At the DFT-r2SCAN level, SrGaSbO₅ (space group C2/c) shows a m* of holes at 7° from the c-axis of 2.0 m0, an effective hole mass along a direction tilted 7° from the normal to the b–c plane of 4.8 m0 and a hole effective mass along [010] of 6.0 m0.